Computed values

cubic niobium (Nb) (Im-3m, no. 229), Nb-site Ta impurity at the mixed dislocation (b = 1/2⟨111⟩, character angle 71°), Burgers vector b = 1/2⟨111⟩, ξ = ⟨111⟩, glide on (110), linear defect density of 1 per 8.5 Å by GGA-PBEsol → Ta nearest-neighbour distance in bulk 2.84 Å, q_Löwdin(Ta), bulk 0.08 e